| compound | symmetry | case | method | remark | result | lab value |
|---|---|---|---|---|---|---|
| ordered Sn0.4375Ge0.5625 | P3m1 | neutral germanium vacancy (V_{Ge}) (site 2 of 9), 48-atom cell | LDA | - | computed HOMO-LUMO gap 0.000 eV | - |
| BaMnGa3 | P4/mmm | - | PBEsol+DMFT | - | largest long-lived d-shell local moment in the paramagnetic state 0.713 μ_B; maximum short-time (τ = 0) d-shell moment 2.203 μ_B | - |
| Ta2Mo5 | R-3m | neutral molybdenum vacancy (V_{Mo}) (next to 10 Mo and 4 Ta), 28-atom cell, Ta-rich | MS-PBEl | doubtful: it includes the strain energy of another functional's geometry | ΔE_f 3.66 eV | - |
| La3Co2Ga3 | C2/m | (010) slab, 4.4 Å film | PBEsol | - | surface energy γ 1.24 J/m² | - |
| cubic perovskite rubidium nickel fluoride | - | - | r²SCAN | - | computed widest DOS gap near the Fermi level E_F 3.188 eV; computed HOMO-LUMO gap 3.188 eV | - |
| La3InGe | Fmmm | - | PBEsol | - | volume 28.6 Å³ per atom | - |
| Ba2AuSe | Cmcm | Cl substituting for Se, 1 in 8 | r2SCAN+SOC | - | density of states within about 0.4 eV of the Fermi energy 0.568 states/eV per atom | - |
| Ca8Mg2In | Imm2 | - | r²SCAN | - | ΔH_f -0.13 eV per atom | - |
| InSnBi | - | (100)-oriented slab, about 9 Å thick, with Au for the outermost In | PBEsol | - | average nearest-neighbor distance 2.963 angstrom; z_max − z_min of the atomic positions 7.117 angstrom; distance from a substituted site to the nearest host atom in the film 2.747 angstrom | - |
| CsMnBr3 (cesium manganese bromide) | P63/mmc | - | PBEsol | not the ground state | density 4.503 g/cc; average nearest-neighbor distance 2.877 angstrom; a 7.543 angstrom; unit cell dimension c 6.399 angstrom; mean Cs–neighbor distance (12 nearest neighbors) 3.838 angstrom | density 4.33 g/cm³ (CsNiCl3 type, X-ray density), a = 7.618 Å (CsNiCl3 type) |
| Ag12In3Sn | Fmmm | neutral Ag-on-In antisite (site 1 of 2), 32-atom cell, from the pure elements | PBEsol | - | ΔE_f 0.16 eV | - |
| V8Ni | I4/mmm | - | MACE-MPA-0 (machine-learned potential) | - | K_0 193 GPa | - |
| LiSrBi | P4/nmm | - | r²SCAN | - | ΔH_f -1.00 eV per atom | - |
| La3Ru2Sn7 | P2/m | Pb substituting for Sn (site 3 of 4), 1 in 14 | HSE06 | - | density of states within about 0.4 eV of the Fermi energy 0.488 states/eV per atom | - |
| CaCu2O3 | Pmmn | magnesium substituting for copper (Mg_{Cu}), 1 in 16 | SevenNet-l3i5 (machine-learned potential) | - | substitution energy E_sub -3.56 eV | - |
| LiIn2BiSe2 | I-4m2 | - | r²SCAN | - | a 4.455 angstrom; unit cell dimension c 18.18 angstrom; density 5.555 g/cc; average nearest-neighbor distance 2.652 angstrom; mean Se–neighbor distance (4 nearest neighbors) 2.621 angstrom | - |
| TiCoNi2Si2 | P21/m | (001) surface, 13.9 Å film | PBEsol | - | density of states within about 0.2 eV of the Fermi energy 0.684 states/eV per atom | - |
| ordered Ga0.75Al0.25P0.625Sb0.375 | R3m | sulfur substituting for phosphorus (S_{P}) (site 1 of 5), 6.67% S | r²SCAN | - | a 4.066 angstrom; unit cell dimension c 79.16 angstrom; average distance from the dopant site to its 4 nearest neighbors 2.519 angstrom; volumetric strain based on volume per atom 0.645 % | - |
| Sc8As3SeS4 | R-3m | tin substituting for arsenic (Sn_{As}), 1 in 6 | PET-OMat-S (machine-learned potential) | - | substitution energy E_sub 2.11 eV | - |
| Pt2CuGa | P4/mmm | - | PBEsol | - | density of states within about 0.4 eV of the Fermi energy 0.230 states/eV per atom | - |
| CaLaInSn | F-43m | neutral Sn-on-Ca antisite, 32-atom cell | LDA | - | density of states within about 0.4 eV of the Fermi energy 0.654 states/eV per atom | - |
| Zr2B | R3m | neutral zirconium vacancy (V_{Zr}) (site 1 of 4), 24-atom cell | LDA | - | density of states within about 0.4 eV of the Fermi energy 0.825 states/eV per atom | - |
| Sr2Ni2Sn2N | C2/m | - | PBEsol | - | K_0 57 GPa | - |
| Co21Ga2B6 | Fm-3m | Ir substituting for Co (next to 2 B), 1 in 21 | LDA | doubtful | cell spin magnetic moment 9.971 μ_B | - |